First-principles data

bare Si(100), with buckled dimers (p(2×2)), surface Si atom (bonded to 3 Si, and to C of the adsorbate; 0.2 Å below the adsorbate-free surface's top heavy atom) beside reacted GaMe3 (split into C2H6Ga (on Si) and CH3 (on Si)), coverage 0.85 per nm²
functional: r2SCAN+rVV10
remark: other products may be lower
shortest Si–Si bond length: 2.36 angstrom
longest Si–Si bond: 2.41 angstrom
r(Si_surf–C_ads): 1.88 angstrom

clean C54 TiSi2(001) surface, surface Si atom (bonded to 3 Si and 4 Ti, and to O of the adsorbate; level with the adsorbate-free surface's top heavy atom) beside intact adsorbed acetic acid, coverage 0.64 × 10¹⁴ cm⁻²
functional: r2SCAN+rVV10
remark: the thin slab distorts; the surface is metastable, as it has a lower form
shortest Si–Si bond length: 2.51 angstrom
longest Si–Si bond: 2.61 angstrom
minimum Si–Ti bond length: 2.58 angstrom
longest Si–Ti bond length: 2.98 angstrom
r(Si_surf–O_ads): 1.83 angstrom